crystal & system & theory & remark & result \\
\hline
the coincidence interface of Ru(0001) with N-terminated TiN(111) & matched at 16:13 surface cells, rotated by 13.9°, TiN strained by 0.3% and 0.3% & PBEsol & the same calculation in r2SCAN missed its lab check; an idealized interface & work of adhesion (W_adh) 3.21 J/m^2 \\
coincidence interface of Mo(110) with N-terminated wurtzite AlN(000-1) & matched at 6:5 surface cells, rotated by 19.5°, AlN strained by 1.4% and -0.6% & RPBE & the same calculation in r2SCAN missed its lab check; an idealized interface & work of adhesion (W_adh) 3.42 J/m^2 \\
coincidence interface of Cu(001) with TiN(001) & matched at 13:9 surface cells, rotated by 33.7°, TiN strained by 1.5% and 1.5% & r²SCAN+rVV10 & the same calculation in r2SCAN missed its lab check; an idealized interface & work of adhesion (W_adh) 1.84 J/m^2; W_sep for adhesive failure, both faces keeping their interfacial atoms 1.98 J/m^2 \\
coincidence interface of Rh(111) with Ta-terminated WC-type TaN(0001) & matched at 16:13 surface cells, rotated by 13.9°, TaN strained by 1.5% and 1.5% & RPBE & the same calculation in r2SCAN missed its lab check; an idealized interface; its electronic or magnetic state is unsure & work of adhesion (W_adh) 5.00 J/m^2 \\
fcc Ir(111) / C54 TiSi2(001) junction & listed from the bottom up, matched at 3:1 surface cells, strained by up to 0.7%, close-packed rows parallel, with a the shortest axis and c the longest & RPBE & the same calculation in r2SCAN missed its lab check; an idealized interface & work of adhesion between the lower Ir and the upper TiSi2 4.38 J/m^2 \\
Al-terminated θ-CuAl2(110) / 4 atomic planes of hcp Ti(0001) / Al-terminated θ-CuAl2(110) junction & listed from the bottom up, matched at 1:3:1 surface cells, strained by up to 3.7%, close-packed rows parallel & r²SCAN & this method missed its lab check; an idealized interface & W_ad of the Ti/upper CuAl2 interface 3.50 J/m^2 \\
Si-terminated fluorite CoSi2(111) / 7 atomic planes of Ta-terminated rock-salt TaN(111) / Si-terminated fluorite CoSi2(111) junction & listed from the bottom up, matched at 9:13:9 surface cells, strained by up to 0.4%, each crystal's close-packed rows turned from the last one's by 14° then 14°, the two leads aligned & PBEsol & the same calculation in r2SCAN missed its lab check; an idealized interface; a lower structure may exist & work of adhesion between the TaN and the upper CoSi2 3.62 J/m^2 \\
bcc-W(110)/RuSi(110) (CsCl structure) heterointerface & listed from the bottom up, matched at 11:6 surface cells, strained by up to 2.1%, each crystal's close-packed rows turned from the last one's by 9° & r²SCAN & this method missed its lab check; an idealized interface & work of adhesion between the lower W and the upper RuSi 4.06 J/m^2 \\
fcc/B20 interface with Cu(111) ∥ RhSi(001) & listed from the bottom up, matched at 15:4 surface cells, strained by up to 2.4%, each crystal's close-packed rows turned from the last one's by 6° & PBEsol & the same calculation in r2SCAN missed its lab check; an idealized interface & work of adhesion between the lower Cu and the upper RhSi 2.47 J/m^2 \\
interface between NaCl-type TiN(001) and fcc Ir(111) & listed from the bottom up, matched at 11:16 surface cells, strained by up to 1.8%, each crystal's close-packed rows turned from the last one's by 4° & RPBE & the same calculation in r2SCAN missed its lab check; an idealized interface; a lower structure may exist & work of adhesion of Ir on TiN 1.40 J/m^2 \\
coincidence interface of C54 TiSi2(001) with two sheets of graphene & matched at 1:4 surface cells, rotated by 0.1°, graphene strained by -2.8% and -3.4%, with a the shortest axis and c the longest & RPBE+D4 & the same calculation in r2SCAN missed its lab check; an idealized interface; the partner is strained, as a thick film wouldn't be; a lower structure may exist & work of adhesion (W_adh) 0.33 J/m^2; W_sep for adhesive failure, both faces keeping their interfacial atoms 0.52 J/m^2 \\
the coincidence interface of Cu(111) with Ta-terminated rock-salt TaN(111) & matched at 13:9 surface cells, rotated by 13.9°, TaN strained by -2.3% and -2.3% & RPBE & the same calculation in r2SCAN missed its lab check; an idealized interface; the partner has distorted & work of adhesion (W_adh) 3.34 J/m^2 \\
the Ta-terminated rock-salt TaN(111) / fcc Al(111) junction & listed from the bottom up, matched at 13:16 surface cells, strained by up to 0.4%, each crystal's close-packed rows turned from the last one's by 14° & PBEsol & the same calculation in r2SCAN missed its lab check; an idealized interface & work of adhesion of Al on TaN 3.61 J/m^2 \\
the coincidence interface of Ir(111) with Al-terminated α-Al2O3(0001) & matched at 3:1 surface cells, rotated by 30°, Al2O3 strained by -1.1% and -1.1% & r²SCAN & this method missed its lab check; an idealized interface & work of adhesion (W_adh) 1.23 J/m^2 \\
heterostructure of two (110)-oriented body-centered cubic molybdenum leads separated by 4 atomic planes of (001)-oriented TaC in the rock-salt structure & listed from the bottom up, matched at 7:5:7 surface cells, strained by up to 0.8%, each crystal's close-packed rows turned from the last one's by 9° then 9° & RPBE & the same calculation in r2SCAN missed its lab check; an idealized interface & W_ad between the TaC and the upper Mo 2.77 J/m^2 \\
hcp Ru(0001) / 6 atomic planes of O-terminated rutile RuO2(100) / hcp Ru(0001) junction & listed from the bottom up, matched at 12:5:12 surface cells, strained by up to 3%, close-packed rows parallel & RPBE & the same calculation in r2SCAN missed its lab check; an idealized interface; a layer is distorted or partly rebuilt & W_ad between the RuO2 and the upper Ru 1.44 J/m^2 \\
the bcc W(110) / CsCl-type NiAl(110) junction & listed from the bottom up, matched at 6:4 surface cells, strained by up to 2.2%, each crystal's close-packed rows turned from the last one's by 16° & RPBE & the same calculation in r2SCAN missed its lab check; an idealized interface & work of adhesion between the lower W and the upper NiAl 3.40 J/m^2 \\
fcc Al(111) / Al-terminated θ-CuAl2(110) junction & listed from the bottom up, matched at 3:1 surface cells, strained by up to 1%, close-packed rows parallel & RPBE & the same calculation in r2SCAN missed its lab check; an idealized interface & work of adhesion between the lower Al and the upper CuAl2 1.41 J/m^2 \\
the fcc Cu(111) / one sheet of h-BN / fcc Cu(111) junction & listed from the bottom up, strained by up to 0.3%, close-packed rows parallel, the two leads twinned, taking the sheet's zigzag rows & vdW-DF-cx & the same calculation in r2SCAN missed its lab check; an idealized interface & work of adhesion (between the h-BN and the upper Cu) 0.57 J/m² \\
the fcc Rh(111) / Ir2Si-terminated MnP-type IrSi(101) junction & listed from the bottom up, matched at 12:3 surface cells, strained by up to 2.4%, close-packed rows parallel & r²SCAN & this method missed its lab check; an idealized interface; it has moments that may be an artifact; a lower structure may exist & work of adhesion between the lower Rh and the upper IrSi 3.67 J/m^2 \\
D023 Al3Zr(114) / 7 atomic planes of N-terminated rock-salt TiN(111) / D023 Al3Zr(114) junction & listed from the bottom up, matched at 1:8:1 surface cells, strained by up to 3.6%, close-packed rows parallel, the two leads aligned & PBEsol & the same calculation in r2SCAN missed its lab check; an idealized interface & work of adhesion between the TiN and the upper Al3Zr 4.83 J/m^2 \\
FCC Ir (111)/BCC Mo (110) (4 atomic layers)/FCC Ir (111) stack & listed from the bottom up, matched at 15:14:15 surface cells, strained by up to 1.4%, each crystal's close-packed rows turned from the last one's by 11° then 11°, the two leads aligned & r²SCAN & this method missed its lab check; an idealized interface & work of adhesion W_ad at the Mo/upper Ir interface 5.16 J/m^2 \\
heterostructure of two (110)-oriented body-centered cubic molybdenum leads separated by 4 atomic planes of (001)-oriented TiN in the rock-salt structure & listed from the bottom up, matched at 7:5:7 surface cells, strained by up to 2.6%, each crystal's close-packed rows turned from the last one's by 9° then 9° & r²SCAN & this method missed its lab check; an idealized interface & W_ad between the TiN and the upper Mo 2.72 J/m^2 \\
hcp Ru(0001) – MnP-type NiSi(010) heterointerface & listed from the bottom up, matched at 13:3 surface cells, strained by up to 2.8%, each crystal's close-packed rows turned from the last one's by 3° & r²SCAN & this method missed its lab check; an idealized interface; a lower structure may exist & work of adhesion between the lower Ru and the upper NiSi 4.29 J/m^2 \\